Simulation summary

A Zn atom (bonded to 4 O; 3.20 Å from the defect) at an O vacancy holding one H (charge +1; as H on metal; the missing O was bonded to 2 In and 1 Ga; nearest metals Ga at 1.8 Å, In at 2.0 Å, In at 2.4 Å, Zn at 3.2 Å and Zn at 3.3 Å) in InGaZnO<sub>4</sub> (amorphous, quench rate = 3 K/ps) was studied in r2SCAN meta-GGA (remark: such values missed their lab check; a learned potential made the glass), where its electric quadrupole interaction constant C_Q(⁶⁷Zn) equals 23.0 MHz and its quadrupolar asymmetry equals 0.62.